Calculated properties

Q: What does r²SCAN+rVV10 give for the potassium cerium iron sulfide KCeFeS3 (Cmcm, #63)?
A: The E_form is -1.57 eV/atom.

Task: estimate the r2SCAN result for the francium lithium hydride FrLi2H3 (Cmcm, #63).
Answer: E_form -0.34 eV/atom